Computed values

We ran r2SCAN on an O vacancy with added NH near the interface of amorphous La2O3 on amorphous SiO2 (1.8 Å into the amorphous La2O3 from interface 1) (remark: one site in one model; the passivant doesn't stay bonded at the defect; includes a wider rearrangement of the stack; an unsure charge correction; the same calculation in HSE06 missed its lab check) and found that its transition level above valence band of amorphous La2O3 (+6/+4) is 1.15 eV and its transition level above valence band of amorphous La2O3 (+4/0) is 1.51 eV.